Calculated properties

B3 zinc monoxide, substitutional platinum on the zinc site (PtZn), 1/16 substitution by mTASK (remark: doubtful) -> net magnetic moment of the simulation cell (spin only) 2.031 Bohr magnetons
chalcopyrite cadmium tin diphosphide in No. 122, substitutional manganese on the cadmium site (MnCd), 1/8 substitution by AM05 -> net magnetic moment of the simulation cell (spin only) 5 Bohr magnetons, highest spin magnetic moment among all atomic sites 4.357 Bohr magnetons
Cs2LiYI6 in No. 225, neutral cesium vacancy (VCs), 40-atom simulation cell by PBEsol (remark: doubtful: the moment doesn't fit the electron count, so bands are partly filled on this k-mesh) -> net magnetic moment of the simulation cell (spin only) 0.822 Bohr magnetons, highest spin magnetic moment among all atomic sites 0.028 Bohr magnetons
Y2C3N6 in No. 12, substitutional arsenic on the carbon site (AsC) (site 2 of 2), 1/9 substitution by mBEEF -> net magnetic moment of the simulation cell (spin only) 1 Bohr magnetons, highest spin magnetic moment among all atomic sites 0.266 Bohr magnetons